Simulation summary

Crystal	Space group	System	Theory	Remark	Result
WO3	No. 113	tungsten monovacancy (V_W)	HSE06	The perfect crystal gains by a distortion that a defect or a carrier set off in another calculation, so it is probably unstable at 0 K, and these numbers are for the undistorted form	charge-state transition level (+2/+1) referenced to the VBM 0.77 eV; charge-state transition level (+2/+1) under the CBM 1.71 eV; charge-state transition level (−1/−2) referenced to the VBM 1.48 eV; charge-state transition level (−1/−2) under the CBM 0.99 eV; charge-state transition level (−2/−6) referenced to the VBM 2.41 eV; charge-state transition level (−2/−6) under the CBM 0.07 eV
AgAlSiSe4	No. 82	boron substitutional on silicon (B_Si)	r²SCAN+rVV10 with HSE06 band edges	-	charge-state transition level (0/−1) referenced to the VBM 0.21 eV; charge-state transition level (0/−1) under the CBM 2.72 eV
FeGa3	No. 136	gallium monovacancy (V_Ga), Wyckoff position 4c at (0, 0.5, 0)	r²SCAN with HSE06 band edges	-	charge-state transition level (+3/+2) referenced to the VBM 0.39 eV; charge-state transition level (+3/+2) under the CBM 0.59 eV
NiAs-type BaO	-	lanthanum substitutional on barium (La_Ba)	r²SCAN with HSE06 band edges	further charges may be stable	charge-state transition level (+1/0) referenced to the VBM 3.79 eV; charge-state transition level (+1/0) under the CBM 0.02 eV
Tl3Cu3Ta2S8	No. 5	copper monovacancy (V_Cu), Wyckoff position 4c at (0.13, 0.25, 0.68)	r²SCAN+rVV10 with HSE06 band edges	-	charge-state transition level (0/−1) referenced to the VBM 0.07 eV; charge-state transition level (0/−1) under the CBM 2.55 eV
HgCd2Se2S	No. 36	lanthanum substitutional on mercury (La_Hg)	HSE06	-	charge-state transition level (+1/0) referenced to the VBM 1.20 eV; charge-state transition level (+1/0) under the CBM 0.00 eV
GaPSeS3	No. 1	selenium-on-gallium antisite (Se_Ga)	DD-RSH-CAM	-	charge-state transition level (0/−1) referenced to the VBM 1.63 eV; charge-state transition level (0/−1) under the CBM 2.04 eV
sillenite-type Bi12TiO20	-	tin substitutional on bismuth (Sn_Bi)	r²SCAN with HSE06 band edges	-	charge-state transition level (+1/−1) referenced to the VBM 2.09 eV; charge-state transition level (+1/−1) under the CBM 1.44 eV
Ag2CdGeS4	No. 31	sulfur monovacancy (V_S), 4b site (0.23, 0.83, 0.88)	DD-RSH-CAM	further charges may be stable	charge-state transition level (+2/0) referenced to the VBM 1.01 eV; charge-state transition level (+2/0) under the CBM 1.26 eV
Sc6MoO12	R-3	Mo on Sc's site	r²SCAN with HSE06 band edges	further charges may be stable	charge-state transition level (+3/+2) referenced to the VBM 2.87 eV; charge-state transition level (+3/+2) under the CBM 0.93 eV; charge-state transition level (+2/+1) referenced to the VBM 3.02 eV; charge-state transition level (+2/+1) under the CBM 0.78 eV
Ca3Al2Si3O12	No. 230	aluminum-on-calcium antisite (Al_Ca)	HSE06	-	charge-state transition level (+1/0) referenced to the VBM 6.04 eV; charge-state transition level (+1/0) under the CBM 1.03 eV; charge-state transition level (0/−1) referenced to the VBM 6.38 eV; charge-state transition level (0/−1) under the CBM 0.69 eV
anosovite-type Ta3N5	-	oxygen substitutional on nitrogen (O_N), Wyckoff position 8f (0, 0.05, 0.12)	HSE06	-	charge-state transition level (+1/0) referenced to the VBM 2.24 eV; charge-state transition level (+1/0) under the CBM 0.00 eV